Computed values

Ag at the Σ5 [001] symmetric tilt grain boundary with (210) boundary plane in fcc Ir (substitutional solute on the Ir site, 6.05 atoms nm⁻²) was studied in r2SCAN, where its shortest Ag-Ir distance equals 2.83 Å, its Bader charge of the Ag solute equals 0.22 e and its expansion normal to the boundary, relative to the clean one equals 0.17 Å.